Computed values

With rVV10, we obtain for Ag8Sc2TiZr in I4/mmm, #139 (remark: doubtful: it includes the strain energy of another functional's geometry) a formation enthalpy of -0.14 eV/atom.